[mBJ] tetragonal Sr2ZrO2Te2 (#139): me* = 0.61 mₑ
[SCAN] orthorhombic ordered Ta0.5Nb0.5N (#44), (001)-plane biaxial strain: -2%: me* = 0.42 mₑ
[r2SCAN+D3(BJ)] triclinic IBr3 (#2) (remark: doubtful): me* = 0.40 mₑ
[HSE06+D3] orthorhombic monochlorosilane (#36), P = 1 GPa: me* = 0.70 mₑ
[GLLB-SC] Ba2SnSe2S2 (P21/m): me* = 0.47 mₑ
[HSE06] tetragonal Rb2HCl (#123): me* = 0.57 mₑ
[LAK] zinc aluminate spinel (#227), +1% strain along [110], no Poisson relaxation: me* = 0.37 mₑ
[PBEsol] trigonal Ba2In3GaO8 (#143): me* = 0.28 mₑ
[mBEEF] rhombohedral UCdO4, (0001)-plane biaxial strain: +3% (remark: doubtful): me* = 3.90 mₑ
[r2SCAN] Be8CoIrAl2 (P-4m2), -0.5% uniaxial strain along [100] (remark: doubtful): me* = 0.37 mₑ
[MS1] triclinic SnC2N2Se2 (#2), P = 2 GPa (remark: doubtful): me* = 1.38 mₑ
[LDA] CaZn2O3 (P3m1): me* = 0.23 mₑ